DFT results

When a neutral As vacancy in CuAu-ordered GaAlAs2 [P-4m2] (64-atom cell, from the pure elements) is calculated with DFT-LDA, the formation energy is 3.58 eV. We ran r²SCAN on the (110) surface of nantokite (CuCl) (d$_{slab}$ = 5.6 Å) and found that its electron affinity is 3.72 eV. When the (0001) surface of WPb$_{2}$ [P6$_{2}$22] (d$_{slab}$ = 12.6 Å) is calculated with GGA-PBEsol, the surface energy is 0.57 J/m2. We ran PBE+D3 on In4AlGaSe3S3 [Cm] (remark: doubtful) and found that its mean electron effective mass is 0.31 m_e. When the (11-20) surface of delafossite PdCoO2 [R-3m] (5.7 Å film) is calculated with GGA-PBE, the mean distance to the nearest neighbour is 1.890 Å, the distance between the film's outermost nuclei is 4.257 Å and the shortest distance between two atoms is 1.843 Å. When C substituting for N (next to 4 Ge) in SnGe5N8 [R-3m] (1 in 16) is calculated with GGA-PBE (remark: doubtful: it includes the strain energy of another functional's geometry), the substitution energy is 2.72 eV. When As$_{\mathrm{P}}$ in AlP [Imm2] (-1% biaxial strain in the (110) plane, 1/16 doping) is calculated with LAK (remark: doubtful: it includes the strain energy of another functional's geometry), the substitution energy is 0.48 eV. When the (10-10) surface of Al6SbP2As3 [P31m] (6.0 Å film) is calculated with PET-OMAD-S+D3(BJ) (machine-learned potential), the surface energy is 1.08 J/m2. We ran PET-OMAD-S (machine-learned potential) on the (11-20) surface of GeSi$_{5}$ [P3m1] (H-terminated 7.8 Å slab) and found that its surface energy relative to the bulk and H2 molecules is 0.164 J/m². We ran vdW-DF on the (010) surface of NiAgAl$_{2}$ [C2/m] (d$_{slab}$ = 8.5 Å) and found that its computed band gap is 0.00 eV. When Sb substituting for Sn in CaSnF6 [R-3] (1 in 4) is calculated with GGA-PBE, the net spin moment of the cell is 1 μB and the largest spin moment on one atom is 0.314 μB. When a sheet of Hf2TiS6 [C2/m] (2 layers) is calculated with optB86b-vdW, the electron affinity is 5.77 eV.